Computed values

Task: estimate the r²SCAN+rVV10 result for the band of the Si-O stretch of OH bonded to Ga and Si (mixed with the Si-O stretch of OH bonded to Hf and Si; one mode per cell) at the reacting site after the step Ga-O-H* + HfCl4 → Ga-O-HfCl3* + HCl (earlier: GaMe3 binds at O-H and loses Me as CH4, then H2O replaces the grafted group's Me with OH, releasing CH4 (twice)) on low-cristobalite SiO2(101) (single-silanol coverage: 4.9 nm⁻²) (1.6 nm² supercell) (remark: such values missed their lab check in r2SCAN+rVV10; the product may have lower forms).
Answer: vibrational frequency in the harmonic approximation 819 cm-1

Task: estimate the DFT (PBEsol) result for Co (space group Fm-3m, #225) (tensile loading in the [110] direction, uniaxial stress state) (remark: past the first instability in PBEsol).
Answer: lowest normal-mode frequency of a small supercell at tensile strain ε = 6.2% (centre-of-mass translations omitted, negative for an unstable mode) -1.55 THz and lowest normal-mode frequency of a small supercell at tensile strain ε = 7.5% (centre-of-mass translations omitted, negative for an unstable mode) -2.55 THz

Task: estimate the ωB97M-V//r²SCAN+rVV10 result for the reaction Al(OiPr)2* + F* + iPrOH(g) → Al(OiPr)3* + HF(g) at a top Al atom (originally bonded to 6 F) on α-AlF3(01-12) at its sixfold site (1.92 nm² cell) (remark: not checked against measurements; a state may be metastable).
Answer: ΔE_rxn for the ligand-uptake step 1.06 eV

Q: What does harmonic transition-state theory on RPBE//rev-vdW-DF2 give for MoO2F2* dissociation to MoOF2* + O* on Zn/Mo(110) with 14.3 Zn atoms/nm² (1.12 nm² surface supercell) (remark: the barrier may be too high, as the path starts above the reactants' lowest state; may be too fast, as any rise to the separated fragments isn't counted)?
A: The log₁₀ of the forward rate constant kf (s⁻¹) at 200 °C is -1.1, the log₁₀ of the forward rate constant kf (s⁻¹) at 300 °C is 1.4, the log₁₀ of the forward rate constant kf (s⁻¹) at 400 °C is 3.2 and the log10 of the reaction probability per gas-surface collision at 300 °C is -16.7.

Task: estimate the optB88-vdW//rev-vdW-DF2 result for the reaction Ru(cymene)(tmm)* → Ru(tmm)* + cymene* on Ru(0001) precovered with 10.1 H per nm² (1.59 nm² cell, cymene: p-cymene, tmm: trimethylenemethane) (remark: the same calculation in rev-vdW-DF2 missed its lab check on clean surfaces' barriers; the search may have missed a lower arrangement of the layer; DFT didn't follow the whole path).
Answer: barrier height from the adsorbed reactant to the transition state 1.08 eV

Q: What does r2SCAN meta-GGA give for a Ga atom (bonded to 4 O; 3.45 Å from the defect) at interstitial H (charge -1; as H on metal; nearest metals In at 1.8 Å, In at 2.0 Å, Ga at 2.8 Å, Ga at 2.8 Å and In at 3.2 Å) in a-InGaO (In:Ga = 1:5) (remark: such values missed their lab check; a learned potential made the glass; usually not the lowest form at this charge; includes a lasting rearrangement of the glass; the sign means little, as η is near 1)?
A: The nuclear quadrupole coupling constant C_Q of ⁷¹Ga is 18.2 MHz and the asymmetry parameter η of the electric field gradient tensor is 0.98.

Task: estimate the scalar-relativistic LDA result for a pair of neutral Ta and Pb atoms in vacuum (lowest-energy electronic solution found, vs. two non-interacting atoms) (remark: not checked against measurements).
Answer: pair interaction energy at an interatomic distance of 1 Å 338.5 eV and pair interaction energy at an interatomic distance of 1.1 Å 216.2 eV

Q: What does HSE06 on r²SCAN geometries give for a Zn atom (bonded to 4 O; 3.77 Å from the defect) at two interstitial H from a split H2 (charge 0; as one H on metal and a hydroxyl; the metals nearest to either H are Zn at 1.6 Å, Zn at 2.4 Å, Zn at 2.4 Å, Zn at 2.5 Å and In at 2.6 Å) in a-InZnO (In:Zn = 1:2) (remark: such values missed their lab check; a learned potential made the glass)?
A: The electric quadrupole interaction constant C_Q(⁶⁷Zn) is 16.5 MHz.

Q: What does r2SCAN meta-GGA give for P solute atom at a CSL interface of Cu(111) and Ti(0001) (A = 0.66 nm² per solute, coincidence lattice of 4:3 surface meshes, azimuthal rotation 30°, Ti strained by -0.6% and -0.6%) (remark: not checked against measurements; an idealized interface, with no sites tried inside the Ti)?
A: The solute segregation energy to the lowest-energy site from a substitutional site in bulk Cu (negative if bound) is -0.74 eV.

Task: estimate the r²SCAN+rVV10 result for anion-substituted WZ GaN ([As] = 4.17% of anions) (unstrained Ga48N46As2 supercell) (remark: the same calculation in HSE06 missed its lab check).
Answer: calculated energy band gap (counting any defect levels) 1.79 eV

Q: What does HSE06 (partly with r²SCAN force constants) + T-matrix and Boltzmann transport give for Br_O in monoclinic Ga2O3 (1×10²⁰ cm⁻³ defects in the +1 charge state, three-coordinate oxygen site bonded to two octahedral gallium atoms, without scattering by free carriers, axes chosen so that b < c < a) (remark: the same calculation in r2SCAN missed its lab check on dopants that give free carriers; the defect's scattering is probably a little low)?
A: The κL along a at room temperature is 10.5 W m-1 K-1, the lattice thermal conductivity along the b axis at room temperature is 15.9 W m-1 K-1 and the lattice contribution to the thermal conductivity normal to both the a and b axes at room temperature is 14.2 W m-1 K-1.

Q: What does r²SCAN+rVV10 give for the reaction O-H* + O-SnBr3* → (O)2SnBr2* + HBr (later ligand exchange; following O-H* + SnBr4 → O-SnBr3* + HBr; the grafted Sn is bonded to one O and one OH of the surface) on hydroxylated rutile SnO2(110), with 4.7 terminal OH and 4.7 bridging OH per nm² (1.29 nm² cell) (remark: not checked against measurements; sensitive to the slab's thickness)?
A: The energy change of reaction, final state = separated products is 1.42 eV, the ΔE_rxn (adsorbed products, before desorption) is 1.13 eV and the energy of desorption of the gaseous product is 0.29 eV.

Task: estimate the r2SCAN meta-GGA result for substitutional Nb on the Pd site in amorphous Pd80Si20 (unweighted average over sites) (remark: this method missed its lab check; a learned potential made the glass; other atoms move most in some hops; some hops differ from the host atom's; some hops end in hardly any well; sites were chosen for an easy hop of the host's atom).
Answer: vacancy-hop activation energy relative to Pd self-diffusion (migration barrier difference minus binding energy) 0.12 eV

Q: What does DFT (PBEsol) give for wurtzite-type AlN with indium substituted on 8.33% and gadolinium on 8.33% of the cation sites (no applied stress, one SQS realization with cell contents Al40In4Gd4N48, uniformly poled (one domain)) (remark: not checked against measurements)?
A: The piezoelectric stress constant e33 is 1.54 C/m², the piezoelectric stress constant e31 is -0.63 C/m², the piezoelectric stress constant e15 is -0.39 C/m² and the effective e31 of a clamped film is -1.18 C/m².

Q: What does HSE06 (relaxed in HSE06) give for one F atom replacing one O atom in amorphous In-Ga-Zn oxide (In:Ga:Zn atomic ratio 5:1:6) (O site, original bond lengths Zn–O 1.97 Å, In–O 2.05 Å, In–O 2.12 Å, Zn–O 2.33 Å) (remark: a learned potential made the glass; not checked against measurements; one site in one model; includes a lasting rearrangement of the glass)?
A: The Fermi level, counted upwards from the conduction band minimum, at which the ion takes two electrons and parts into a neutral O vacancy and a distant ion (charge +1) is 0.37 eV.

Q: What does DD-PBE0 on HSE06 geometries give for the Ga_In-Ga_In complex in bixbyite In2O3 (space group Ia-3, #206) (charge +1, spin 1/2, on the In site with 6 O at a mean 2.18 Å and the In site with 6 O at a mean 2.19 Å, about C1 symmetry, nucleus: Ga with 6 O at 1.97 to 2.09 Å, part of the defect, 2.08 Å from the atom with the most spin) (remark: the isotropic part lacks core polarization)?
A: The ⁶⁹Ga isotropic hyperfine coupling is -53.1 MHz and the anisotropic part (A∥ − a_iso)/2 of the ⁶⁹Ga hyperfine interaction is 0.72 MHz.